DFT results

1. Ga3N2P [C2], (1 0 0) slab, 15.2 Å thick film: WC (remark: doubtful: it includes the strain energy of another functional's geometry) surface energy 1.03 J/m²
2. Ag2Cu3 [I4/mmm], (0 0 1) slab, 8.7 Å thick film: EAM (force field) surface energy 0.96 J/m²
3. GdGa2 [P6/mmm], (10-11) surface, 10.8 Å film: HSEsol (remark: doubtful: it includes the strain energy of another functional's geometry) surface energy 1.22 J/m²
4. Nb2BAs [P63/mmc], (11-20) surface, 8.4 Å film: HSE (remark: doubtful: it includes the strain energy of another functional's geometry) surface energy 2.89 J/m²
5. half-Heusler LiZnAs [F-43m], (110) surface, 4.2 Å film: rev-vdW-DF2 (remark: doubtful: it includes the strain energy of another functional's geometry) surface energy 0.59 J/m²
6. MoN4Ti4 [I4/m], (1 0 0) slab, 6.6 Å thick film: GGA-PBEsol surface energy 2.55 J/m²
7. AlCuIrRu [P4mm], (1 1 0) slab, 8.1 Å thick film: GGA-PBEsol surface energy 2.30 J/m²
8. Al2Ga2Mg [I4/mmm], (1 0 0) slab, 8.2 Å thick film: HSE (remark: doubtful: it includes the strain energy of another functional's geometry) surface energy 0.81 J/m²
9. Ag2BaSe2SiTe2 [C2], (1 0 0) slab, 14.7 Å thick film: HSE surface energy 0.16 J/m²
10. CCaFO3Rb [P-6m2], (11-20) slab, 12.8 Å thick film: GAM (remark: doubtful: it includes the strain energy of another functional's geometry) surface energy 0.44 J/m²
11. Na2ThAs2 [P-3m1], (10-11) surface, 10.3 Å film: HSE surface energy 1.37 J/m²
12. GaNiPtSc [P-6m2], (11-20) slab, 10.4 Å thick film: MACE-MPA-0 (machine-learned potential) surface energy 1.38 J/m²